| Formula | Case | Method | Remark | Energy (enthalpy) relative to AbA BcB stacking [meV per unit cell] | Interlayer spacing between the facing atomic planes [Å] |
|---|---|---|---|---|---|
| bilayer WSSe in AbA/AbA stacking with the S planes facing (bottom layer Se-W-S, top layer S-W-Se, read upward) | P⊥ = 1 GPa, sites bottom → top, anions uppercase | LDA | not checked against measurements | 110.12 | 3.478 |